HISS run on interstitial O near the interface of SiO2 on 4H-SiC(11-20), 1.7 Å into the amorphous SiO2 from interface 1, bonded to 1 O + 1 Si at charge 0, bonded to 2 Si at charge -2 (remark: one site in one model; shallow levels aren't counted; its rebonding leaves an atom further out short of a bond; its depth differs with its charge) finished: stable charge state at the VBM of 4H-SiC = 0.00 e, lowest-formation-energy charge state at the 4H-SiC conduction band minimum = -2 e